formula	case	method	WF [eV]
ScAg8Zn2	(110) film, about 8 Å thick (on the ordered crystal's own axes)	HSE06	4.24